When the Li + Ca system (two neutral atoms in free space) (lowest electronic state found) is calculated with scalar-relativistic r²SCAN, the excitation energy from the lowest to the next electron configuration found at 2.8 Å is 0.25 eV and the excitation energy from the lowest to the next electron configuration found at 3 Å is 0.41 eV.